DFT results

Compound	Symmetry	Case	Theory	Remark	ZFS parameter D (spin-spin only) [MHz]	Magnitude of the transverse zero-field splitting from dipolar spin-spin coupling alone [MHz]
C	#227	V_C-N_C pair, charge state -1, S = 1, approximately C_3v symmetry	HSE06	such values missed their lab check; not corrected for spin contamination	3401	0.00
diamond cubic Si	Fd-3m	Mg on Si's site, charge 0, spin 1, about C3v symmetry	r²SCAN on HSE06 geometries	such values missed their lab check; not corrected for spin contamination	426	0.00
4H-SiC	P63mc	P on Si's site next to a vacancy of Si, 4H polytype, charge 0, spin 3/2, on the hexagonal site of Si and the quasi-cubic site of Si, about Cs symmetry	r²SCAN on HSE06 geometries	such values missed their lab check; not corrected for spin contamination; values under 150 MHz may be the supercell's	582	9
α-quartz SiO2	P3221	Zr on Si's site next to interstitial O, charge +2, spin 1, about C1 symmetry	PBEsol on HSE06 geometries	such values missed their lab check; not corrected for spin contamination	47484	184